DFT results

Calculations on TiCuB (space group P-3m1) with TPSS yield a DOS within ~0.2 eV of EF of 0.470 states/eV per atom. Calculations on hexagonal Ti₂Sn (space group #194) (+3.6% shear strain between [1-100] and [0001]) with HSE06 hybrid DFT yield a total energy per atom referenced to zero strain of 4.740 meV per atom and a shearing stress (τ) of 2.260 GPa. Calculations on cubic TiFe₂Ge (space group #225) (on the lattice of HfFe2Ge) with mBJ (remark: doubtful) yield a maximum local spin moment of 1.767 μ_B. Calculations on FeGe2F6 (space group P-1) (-2% biaxial strain in the (001) plane) with vdW-DF-C09 yield a maximum local spin moment of 3.646 μ_B. Calculations on C14H10 (space group P21) (at 2 GPa) with r²SCANh yield a computed E_gap of 3.34 eV. Calculations on monoclinic Ca₂Au₂Cd₃ (space group #12) (on the lattice of Ca2Au2Ag3) with BEEF-vdW yield a DOS within ~0.2 eV of EF of 0.432 states/eV per atom. With DFT (PBEsol), we obtain for rhombohedral SrLa₂TiO₆ (space group #148) a Debye temperature (elastic) of 390.9 K. With PET-OMat-S (machine-learned potential), we obtain for monoclinic HfZrVTe₆ (space group #8) (remark: doubtful: it includes the strain energy of another functional's geometry) a heat of formation of -0.66 eV per atom.